Computed values

rev-vdW-DF2 run on reaction Al(N(CH3)2)(Me-amd)* → Al(N(CH3)2)* + Me-amd* on Al/Cu-terminated θ-CuAl2(101), Me-amd: N,N'-dimethylacetamidinate (remark: this method missed its lab check; the saddle has no imaginary mode on a rigid slab) finished: Ea from the adsorbed reactant = 0.99 eV